DFT results

Y2Au4Zn3In [#115] was studied in r2SCAN meta-GGA (remark: elastically unstable), where its ρ_calc equals 10.6 g/cm³.

Within r2SCAN+rVV10, ordered CdTe0.5Se0.5 [#115] is found to have a compression modulus of 48 GPa.

alpha-strontium cyanamide was studied in r2SCAN meta-GGA, where its 2p-projected electron count per C site in the occupied bands equals 2.0, its mean energy of the filled carbon 2p states measured from the valence band edge equals -4.48 eV, its 2p-projected electron count per N site in the occupied bands equals 4.1 and its mean energy of the filled nitrogen 2p states measured from the valence band edge equals -2.71 eV.

NiRhPtSn [#216] was studied in r2SCAN meta-GGA, where its dip position in the reflection spectrum equals 670 nm and its dip reflectance equals 43 %.

YScAg4 [Cmmm] was studied in r2SCAN meta-GGA, where its reflectivity (450 nm) equals 40 %, its reflectivity (550 nm) equals 57 %, its reflectivity (633 nm) equals 51 % and its reflectivity (650 nm) equals 50 %.

Within r2SCAN meta-GGA, ScPt2In [#123] is found to have an ε″ (interband, 3 eV) of 15 and an ε″ (interband, 5 eV) of 9.4.

HfTa4Nb5 [P4/mmm] was studied in r2SCAN meta-GGA, where its compression modulus equals 173 GPa.

CdS [P63mc] was studied in r2SCAN + spin-orbit coupling, where its VB spin splitting equals 0.00 meV and its SOC-induced conduction-band spin splitting equals 0.00 meV.

Within r2SCAN meta-GGA, CoCr2Se4 [#227] is found to have a calculated band gap of 0.33 eV.

Cu2O(SeO3)2 [Pba2] was studied in HSE06 hybrid DFT, where its calculated minimum direct band gap equals 1.63 eV and its calculated Eg^SOC equals 1.63 eV.

Within r2SCAN + spin-orbit coupling, VMnIr6 [#123] is found to have a magnetocrystalline anisotropy coefficient of 0.59 MJ/m³, an E_MAE of 0.41 meV per magnetic atom and a net spin magnetization of 0.31 T.

Bi4Ti3O12 [Aea2] was studied in r2SCAN meta-GGA, where its calculated dE_g^dir/d ln V equals 0.41 eV and its inverse volume compressibility equals 82.7 GPa.

BaCaAgZn [#38] was studied in r2SCAN meta-GGA, where its nearest-neighbour Ag–Zn distance equals 2.69 Å, its nearest-neighbour Ca–Zn distance equals 3.15 Å and its nearest-neighbour Ba–Zn distance equals 3.45 Å.

SiH3Te [#2] was studied in r2SCAN+rVV10, where its nearest-neighbour Si–H distance equals 1.48 Å and its nearest-neighbour Si–Te distance equals 2.51 Å.

Within r2SCAN meta-GGA, SrIn(PO4)2 [C2/m] is found to have a ρλ along the worst axis of 224 ×10⁻¹⁶ Ω m² and a degree of spin polarization of the current of -100 %.

Within r2SCAN meta-GGA, FeIr2 [#12] is found to have a 3d-projected electron count per Fe site in the occupied bands of 6.5, an iron 3d band centre (filled states only, Fermi level at zero) of -3.47 eV, a 5d-projected electron count per Ir site in the occupied bands of 7.9 and an iridium 5d band centre (filled states only, Fermi level at zero) of -3.66 eV.

Within r2SCAN meta-GGA, K2SrVB5O12 [#4] is found to have a ΔEf of -2.70 eV atom⁻¹.

Cr2FeGe [#40] was studied in r2SCAN meta-GGA, where its ΔEf equals 0.09 eV atom⁻¹.

CrV2Te4 [#12] was studied in r2SCAN meta-GGA, where its ΔEf equals -0.54 eV atom⁻¹.

Within r2SCAN meta-GGA, Fe4Rh5Pd2 [C2/m] is found to have a 3d-projected electron count per Fe site in the occupied bands of 6.4, an iron 3d band centre (filled states only, Fermi level at zero) of -3.63 eV, a 4d-projected electron count per Rh site in the occupied bands of 8.3, a rhodium 4d band centre (filled states only, Fermi level at zero) of -2.71 eV, a 4d-projected electron count per Pd site in the occupied bands of 9.3 and a palladium 4d band centre (filled states only, Fermi level at zero) of -3.21 eV.

Within r2SCAN meta-GGA, Ag3AuZn [#12] is found to have an average Bader volume of Ag of 16.8 Å^3, an average Bader volume of Au of 20.5 Å^3 and an average Bader volume of Zn of 12.6 Å^3.

BaMgWF7 [#14] was studied in r2SCAN+U, where its cell volume per atom equals 13.8 Å³/atom.

Ti4ZnAl5 [#83] was studied in r2SCAN meta-GGA, where its Ti 3d contribution to N(EF) in states per eV per Ti atom equals 1.01, its Zn 3d contribution to N(EF) in states per eV per Zn atom equals 0.013 and its Al 3p contribution to N(EF) in states per eV per Al atom equals 0.15.

Within r2SCAN+rVV10, CeSe4Br6 [#2] is found to have a mh* (2° from c) of 1.1 mₑ, an effective mass of holes at 3° to the ac-plane normal of 4.7 mₑ and a hole effective mass mh* at 11° from [100] of 7.9 mₑ.